Calculated properties

lithium barium calcium phosphide (Li2BaCaP2) (P-3m1), neutral Ar in an interstitial position (Ar_{i}), 54-atom cell / LDA / computed widest band gap in the vicinity of the Fermi level: 0.595 eV / computed energy gap between occupied and unoccupied states: 0.595 eV
cesium cadmium hydride (Cs3CdH5) (I4/mcm), substitutional Cu impurity at the Cd site (Cu_{Cd}), 1 in 4 / HSE06 / computed widest band gap in the vicinity of the Fermi level: 2.273 eV / computed energy gap between occupied and unoccupied states: 1.202 eV / net μ_spin per cell: 1 μB / largest local magnetic moment (spin contribution): 0.508 μB
GeS2 (germanium disulfide) (Fdd2), substitutional C impurity at the S site (C_{S}) (site 1 of 3), 1 in 24 / PBE0 / computed widest band gap in the vicinity of the Fermi level: 3.478 eV / computed energy gap between occupied and unoccupied states: 3.478 eV / net μ_spin per cell: 2 μB / largest local magnetic moment (spin contribution): 1.106 μB [measured: undoped GeS2 (phase not stated): band gap = 3.4 eV]
Ga6PAs5 (Pmm2), In substituting for Ga (site 1 of 4), 1 in 24 / r²SCAN0 / computed widest band gap in the vicinity of the Fermi level: 2.267 eV / computed energy gap between occupied and unoccupied states: 2.267 eV
WAlO4 (C2/m), Bi substituting for W, 1 in 8 / r2SCAN / computed widest band gap in the vicinity of the Fermi level: 0.601 eV / computed energy gap between occupied and unoccupied states: 0.000 eV
kaliochalcite (KH3Cu2S2O10) / LDA+U / computed widest band gap in the vicinity of the Fermi level: 2.821 eV / computed energy gap between occupied and unoccupied states: 1.455 eV
LaHBr2 (P6_3/mmc), neutral O in an interstitial position (O_{i}), 32-atom cell / TPSSh / computed widest band gap in the vicinity of the Fermi level: 4.689 eV / computed energy gap between occupied and unoccupied states: 4.689 eV
Na3TeH (P6_3/mmc), substitutional Se impurity at the Te site (Se_{Te}), 1 in 6 / HSE06 / computed widest band gap in the vicinity of the Fermi level: 3.378 eV / computed energy gap between occupied and unoccupied states: 3.378 eV